DFT results

PBEsol predicts that monoclinic (P21/c) HfO2 with Mg on 3.12% of the cation sites and compensating vacancies on 1.56% of the O sites (clamped to the polar phase's (111) plane at 0% biaxial strain, in its own lowest orientation, one quasi-random Hf31MgO63 cell) (remark: not checked against measurements; the monoclinic phase is strongly distorted) has a total energy relative to the ferroelectric orthorhombic (Pca2_1) film of 34.2 meV per formula unit. HSE06 on r²SCAN+rVV10 geometries gives vacancy-compensated Sc-doped Hf0.5Zr0.5O2 in the antipolar Pbca structure, 6.25% Sc on cation sites, 1.56% V_O on O sites (film constrained in plane to the (001) net of the polar phase, biaxially strained by 0%, own lowest-energy orientation, alloy modeled by one Hf15Zr15Sc2O63 SQS) (remark: not checked against measurements) a total energy relative to the ferroelectric orthorhombic (Pca2_1) film of -5.4 meV per formula unit. LDA gives vacancy-compensated Al-doped HfO2 in the antipolar Pbca structure, 6.25% Al on cation sites, 1.56% V_O on O sites (film constrained in plane to the (111) net of the polar phase, biaxially strained by +1%, own lowest-energy orientation, alloy modeled by one Hf30Al2O63 SQS) (remark: not checked against measurements) a total energy relative to the ferroelectric orthorhombic (Pca2_1) film of 0.5 meV per formula unit. HSE06 on r²SCAN+rVV10 geometries predicts that antipolar orthorhombic (Pbca) Hf0.5Zr0.5O2 with Y on 6.25% of the cation sites and compensating vacancies on 1.56% of the O sites (clamped to the polar phase's (001) plane at +3% biaxial strain, in its own lowest orientation, one quasi-random Hf15Zr15Y2O63 cell) (remark: not checked against measurements) has a total energy relative to the ferroelectric orthorhombic (Pca2_1) film of -12.9 meV per formula unit. HSE06 on r²SCAN+rVV10 geometries predicts that calcium-doped tetragonal ZrO2 (space group P42/nmc) with Ca on 3.12% of its cation sites and compensating vacancies on 1.56% of its O sites (film constrained in plane to the (001) net of the polar phase, biaxially strained by -1%, own lowest-energy orientation, alloy modeled by one Zr31CaO63 SQS) (remark: the same calculation in r2SCAN+rVV10 missed its lab check) has a total energy relative to the ferroelectric orthorhombic (Pca2_1) film of 20.0 meV per formula unit. HSE06 on r²SCAN+rVV10 geometries gives antipolar orthorhombic (Pbca) HfO2 with Ba on 3.12% of the cation sites and compensating vacancies on 1.56% of the O sites (clamped to the polar phase's (111) plane at +2% biaxial strain, in its own lowest orientation, one quasi-random Hf31BaO63 cell) (remark: not checked against measurements) a total energy relative to the ferroelectric orthorhombic (Pca2_1) film of -5.9 meV per formula unit. r2SCAN gives tetragonal (P42/nmc) ZrO2 with Y on 6.25% of the cation sites and compensating vacancies on 1.56% of the O sites (clamped to the polar phase's (111) plane at -3% biaxial strain, in its own lowest orientation, one quasi-random Zr30Y2O63 cell) (remark: the same calculation in r2SCAN+rVV10 missed its lab check; the tetragonal cell is distorted, and is tetragonal only on average) a total energy relative to the ferroelectric orthorhombic (Pca2_1) film of -43.6 meV per formula unit. HSE06 on r²SCAN+rVV10 geometries predicts that antipolar HfO2, orthorhombic, SG 61 (Pbca) (on a (001) polar-phase template at +2% epitaxial strain, each phase in its own minimum-energy orientation) (remark: not checked against measurements) has a total energy relative to the ferroelectric orthorhombic (Pca2_1) film of -14.7 meV per formula unit. LDA gives polar orthorhombic (Pca21) ZrO2 with Ge on 6.25% of the cation sites (film constrained in plane to the (001) net of the polar phase, biaxially strained by -1%, own lowest-energy orientation, alloy modeled by one Zr30Ge2O64 SQS) (remark: not checked against measurements) a total energy relative to the ferroelectric orthorhombic (Pca2_1) film of 0.0 meV per formula unit. HSE06 on r²SCAN+rVV10 geometries gives antipolar orthorhombic (Pbca) Hf0.5Zr0.5O2 with Ce on 6.25% of the cation sites (clamped to the polar phase's (001) plane at -1% biaxial strain, in its own lowest orientation, one quasi-random Hf15Zr15Ce2O64 cell) (remark: not checked against measurements) a total energy relative to the ferroelectric orthorhombic (Pca2_1) film of -12.9 meV per formula unit. r²SCAN+rVV10 gives m-phase Hf0.5Zr0.5O2 (P21/c) with a germanium content of 6.25% of all cations (film constrained in plane to the (001) net of the polar phase, biaxially strained by 0%, own lowest-energy orientation, alloy modeled by one Hf15Zr15Ge2O64 SQS) (remark: not checked against measurements) a total energy relative to the ferroelectric orthorhombic (Pca2_1) film of -15.4 meV per formula unit. LDA gives Si-doped t-HfO2 (P42/nmc, 6.25% Si on cation sites) (film constrained in plane to the (111) net of the polar phase, biaxially strained by -1%, own lowest-energy orientation, alloy modeled by one Hf30Si2O64 SQS) (remark: the same calculation in r2SCAN+rVV10 missed its lab check; the tetragonal cell is distorted, and is tetragonal only on average) a total energy relative to the ferroelectric orthorhombic (Pca2_1) film of -28.9 meV per formula unit.